Computed values

a single Ru adatom on Co(0001) with W in a quarter of its top layer; RPBE (remark: functionals disagree on its spin; the added element's arrangement is assumed); closest Co separation at the diffusion saddle point (lowest-barrier hop) 2.31 angstrom; vertical distance above the clean surface's outermost atom at the saddle of the minimum-barrier hop 1.81 angstrom; Bader charge at the saddle point of the lowest-barrier hop -0.13 e; magnitude of the adatom's Hirshfeld magnetic moment (spin only) at the easiest hop's transition state 1.88 Bohr magnetons